At the r2SCAN+U+rVV10 level, Mn3AlI7 (R-3) shows a modulus of elasticity in shear of 6 GPa and a Young modulus of 16 GPa.
According to r2SCAN, filled skutterudite LaRu4As12 (Im-3, No. 204) has a modulus of elasticity in shear of 82 GPa and a Young modulus of 205 GPa.
At the LDA level, Hf4HgCd2TlN2 (C2/m, No. 12) shows a modulus of elasticity in shear of 66 GPa and a Young modulus of 169 GPa.
According to r2SCAN, Lu2MoO6 (C2/c, No. 15) has a modulus of elasticity in shear of 58 GPa and a Young modulus of 152 GPa.